formula	symmetry	functional	net magnetic moment [μB per atom]
Ge1 Pd3	I$\bar{4}$, no. 82	r2SCAN meta-GGA	0.0
Li2BaGeS4	I-42m	r2SCAN meta-GGA	0.0